Simulation summary

## alpha-cristobalite SiO2 (101) surface, single silanol coverage 4.9 /nm², reaction O-HfBr3* + H → O-HfBr2* + HBr (ligand's removal by a hydrogen atom; following O-H* + HfBr4 → O-HfBr3* + HBr; the grafted Hf is bonded to one O and one OH of the surface), 1.63 nm² cell
rev-vdW-DF2//r2SCAN+rVV10 results
remark: not checked against measurements; a lower path may exist
forward reaction barrier from the adsorbed state: 0.44 eV
relative energy of the transition state (zero = separated reactants): 0.34 eV
Ea,rev (from adsorbed products): 0.13 eV
energetic span of the reaction path, desorption included (largest rise from any state to a later one): 0.65 eV

## hydrogenated amorphous silicon carbonitride (SiCN:H) with 39% H (modelled as Si36N22C28H54), reaction Si-CH3 + NH3 → Si-NH2 + CH4 of one molecule with one Si-CH3 bond, at one 1.87 Å bond picked as typical, with the attacked Si bonded to 2 N and 2 C, and the leaving C to 3 H and 1 Si at angles of 107°, 111° and 115° to the bond
r2SCAN on r2SCAN+rVV10 geometries results
remark: barely checked against measurements; the glass is a bond-switching model; other bonds change too; probably about 0.2 eV too low, to judge by coupled cluster on molecules; includes the molecule's move from another atom, where it may react more easily
transition-state energy above the molecule's lowest state beside the bond: 1.38 eV

## clean (0001) facet of Co, reaction HfCp(OMe)3 → C8H13HfO3* + H* (by C-H scission; HfCp(OMe)3 = (cyclopentadienyl)trimethoxohafnium), 0.84 nm² cell
RPBE//r2SCAN+rVV10 results
remark: r2SCAN+rVV10 missed its lab check on barriers; crowded by its periodic images
transition-state energy relative to the adsorbed state: 0.89 eV
ΔETS (vs. separated reactants): 1.72 eV

## mono-H-terminated Si(111), one H per top-layer Si, etch step (*Si)3SiH + HF(g) + NH3(g) → (*Si)3SiF + H2(g) + NH3(g) (HF replacing H, with NH3 as the proton's relay), 1.15 nm² cell
ωB97M-V//r2SCAN+rVV10 with a CCSD(T) cluster correction results
remark: r2SCAN+rVV10 missed its lab check on barriers
intrinsic barrier from the adsorbed state: 0.93 eV
apparent activation barrier relative to the separated reactants: 0.19 eV
reverse activation barrier relative to the adsorbed products: 1.32 eV

## clean Si(001)-(2×1) surface, εxx = εyy = −3.0%, reaction Sn (adatom) + Si (top layer) → Sn (top layer) + Si (adatom) (an adatom's exchange into the top layer), 2.22 nm² cell
r2SCAN+rVV10 results
remark: not checked against measurements
reaction barrier: 1.57 eV
backward reaction barrier: 0.98 eV

## amorphous phase of GeO2, reaction Ge-O + H2O → Ge-OH + H-O of one molecule with one Ge-O bond, at one 1.75 Å bond picked as typical, with the attacked Ge bonded to 4 O, and the leaving O to 2 Ge at an angle of 132° to the bond
r2SCAN+rVV10 results
remark: barely checked against measurements; a learned potential made the glass; other bonds change too; probably about 0.2 eV too low, to judge by coupled cluster on molecules; the attacked bond doesn't fully break
transition-state energy above the molecule's lowest state beside the bond: 1.30 eV

## a-Al2O3 with an OH site density of 7.2 sites/nm², reaction O-H* + CoCp(CO)2 → O-Co(CO)2* + CpH (CoCp(CO)2 = dicarbonyl(cyclopentadienyl)cobalt), 1.11 nm² cell
r2SCAN+rVV10 results
remark: this method missed its lab check on barriers; includes a surface proton's move; one patch of a glass that a learned potential made; the slab has a lower form
transition-state energy relative to the adsorbed state: 1.55 eV

## mono-H-terminated Ge(110), one H per top-layer Ge, etch step (*Ge)GeF3 + HF(g) + NH3(g) → *GeH + GeF4(g) + NH3(g) (HF breaking the last Ge-Ge back bond, with NH3 as the proton's relay; once the site has reacted with 2 HF), 1.36 nm² cell
rev-vdW-DF2//r2SCAN+rVV10 results
remark: r2SCAN+rVV10 missed its lab check on barriers; a higher saddle may lie on the way; a lower path may exist; the saddle covers only a later part of the step
intrinsic barrier from the adsorbed state: 0.79 eV
apparent activation barrier relative to the separated reactants: -0.25 eV